When the etch step (*O)3Si(CH3) + HF(g) + HF(g) → (*O)2SiF(CH3) + *OH + HF(g) (HF breaking the Si-O back bond, with a second HF as the proton's relay) on a-SiO2 with 4.1 Si-CH3 groups/nm² (reaction site: Si, initial bonds to O: 1.62, 1.64 and 1.67 Å, to C: 1.85 Å, bond broken: 1.62 Å, cell area: 1.45 nm²) is calculated with HSE06-D3(BJ)//r2SCAN+rVV10 with a ωB97M-V cluster correction (remark: not checked against measurements; one patch of a glass that a learned potential made; one site of one small amorphous model), the co-adsorption energy of the two reactant molecules (negative if bound) is -0.82 eV.